At the PBEsol+SOC level, PdIr (P-6m2, #187) shows a density of states within about 0.2 eV of the Fermi energy of 1.591 states/eV per atom.
According to r2SCAN, MgMo2Au3 (P4/mmm) has a density of states within about 0.2 eV of the Fermi energy of 0.623 states/eV per atom, an intraband plasma frequency ω_p (isotropic average) of 5.920 eV, a Drude plasma frequency for light polarized in the basal plane of 6.834 eV, a free-carrier plasma energy in the c direction of 3.427 eV, a ⟨ρλ⟩ (orientational average) of 8.918 10⁻¹⁶ Ω m² and a product of resistivity and electron mean free path in the ab plane of 6.710 10⁻¹⁶ Ω m².
According to PBEsol, Nb2Mo3 (I4/mmm) has a density of states within about 0.2 eV of the Fermi energy of 0.537 states/eV per atom, a Voigt–Reuss–Hill shear modulus of 96.16 GPa, a Young's modulus E in the Hill approximation of 254.6 GPa, an elastic modulus C11 of 430.1 GPa, an elastic modulus C12 of 146.1 GPa and an elastic modulus C13 of 148.9 GPa.
At the r2SCAN level, TiGe2 (Fddd, #70) (keeping the TiSi2 lattice) shows a density of states within about 0.2 eV of the Fermi energy of 0.313 states/eV per atom, an intraband plasma frequency ω_p (isotropic average) of 5.426 eV and a ⟨ρλ⟩ (orientational average) of 12.68 10⁻¹⁶ Ω m².
At the LDA level, Hf2SiO (P63/mmc, #194) shows a density of states within about 0.2 eV of the Fermi energy of 0.257 states/eV per atom.
At the r2SCAN-L level, BiIrTi6 (Pm-3, #200) ((001) biaxial strain, ε = +1.5%) shows a density of states within about 0.2 eV of the Fermi energy of 1.102 states/eV per atom.
According to PBEsol+SOC, Ru2LuP2 (I4/mmm, #139) has a density of states within about 0.2 eV of the Fermi energy of 0.368 states/eV per atom.
At the PBEsol level, Zn2AgPd (Fm-3m, #225) shows a density of states within about 0.2 eV of the Fermi energy of 0.308 states/eV per atom, a ⟨v_F⟩ of 11.45 10⁵ m/s, a Voigt–Reuss–Hill shear modulus of 29.72 GPa, a Young's modulus E in the Hill approximation of 83.27 GPa, an elastic modulus C11 of 147.3 GPa and an elastic modulus C12 of 137.1 GPa.
At the r2SCAN+D3(BJ) level, HfNb2Te6 (P-31m) shows a density of states within about 0.2 eV of the Fermi energy of 0.597 states/eV per atom.
At the HISS level, RhAlMo2 (Cmmm, #65) (keeping the Mo2IrRh lattice) shows a density of states within about 0.2 eV of the Fermi energy of 0.567 states/eV per atom and a ⟨v_F⟩ of 4.589 10⁵ m/s.
According to PBEsol, Ni2W (Immm, #71) has a density of states within about 0.2 eV of the Fermi energy of 0.604 states/eV per atom, a ⟨v_F⟩ of 4.138 10⁵ m/s, a Voigt–Reuss–Hill shear modulus of 113.7 GPa, a Young's modulus E in the Hill approximation of 300.2 GPa, a ν_H of 0.320 and a polycrystalline longitudinal sound velocity of 5.567 km s⁻¹.
At the BEEF-vdW level, SnPdNi2 (P63/mmc, #194) shows a density of states within about 0.2 eV of the Fermi energy of 0.679 states/eV per atom.